Computed values

Crystal & Space group & System & Theory & Remark & WF [eV] \\
\hline
V2CGe(11-20) slab & R3m & t_film = 5.9 Å & HSE12s & - & 3.93 \\
La2Pd6B(0001) slab & R-3m & t_film = 10.3 Å & HSE06 & doubtful & 3.86 \\
BaSrPdAl & R3m & (11-20) surface, 11.0 Å film & v2-sregTM & - & 2.75 \\
Cr4GeC2As(11-20) slab & P-6m2 & t_film = 4.4 Å & PBEsol & - & 4.44 \\
Au2Ag3 & Immm & (010) surface, 4.1 Å film & PBEsol & doubtful & 4.85 \\
MgScS2(10-10) slab & R-3m & t_film = 10.4 Å & HSEsol & - & 4.00 \\
Ca6GaAl & I4/mmm & (100) surface, 13.1 Å film & LDA & - & 3.14 \\
CeRh2Ge2(100) slab & I4/mmm & t_film = 4.1 Å & LDA & - & 4.26 \\
Ca5Mg(11-20) slab & P-6m2 & t_film = 5.7 Å & AM05 & - & 1.51 \\
ReGaSi(110) slab & P4/nmm & t_film = 9.0 Å & HSE06 & - & 4.30 \\
Zr2FeIn(110) slab & P4/mmm & t_film = 6.7 Å & PBEsol & - & 4.04 \\
ScTe & P4/nmm & (110) surface, 5.6 Å film & BEEF-vdW & - & 3.86 \\
BaCaZn & - & (100) film, about 14 Å thick (on the ordered crystal's own axes) & r²SCAN & - & 2.73 \\
Pd2GeSi & P4mm & (110) surface, 14.5 Å film & PBEsol & doubtful & 4.74 \\
BaCoSi2 & Pmmn & (100) surface, 5.8 Å film & r²SCAN & - & 3.06 \\
Au2AgAl(110) slab & P4/mmm & t_film = 8.7 Å & PBEsol & - & 4.72 \\